Calculated properties

orthorhombic BaMgHgSb2 (Pnma, no. 62), temperature: 600, bands: hse06, carriers: electrons, doping: 19 | r²SCAN's bands fitted to HSE06's (with spin-orbit coupling) | SOC-included HSE06 gap of the input bands: 0.39 eV
tetragonal RbBaYWO6 (P4/nmm, no. 129) | r²SCAN's bands fitted to HSE06's (with spin-orbit coupling) | SOC-included HSE06 gap of the input bands: 3.90 eV
orthorhombic CsYHf2Te6 (Cmc2_1, no. 36), temperature: 900, bands: hse06, carriers: holes, doping: 19 | r²SCAN's bands fitted to HSE06's (with spin-orbit coupling) | SOC-included HSE06 gap of the input bands: 0.62 eV
cubic La3Ag3Bi4 (I-43d, no. 220), temperature: 900, bands: hse06, carriers: holes, doping: 19 | r²SCAN's bands fitted to HSE06's (with spin-orbit coupling) | SOC-included HSE06 gap of the input bands: 0.47 eV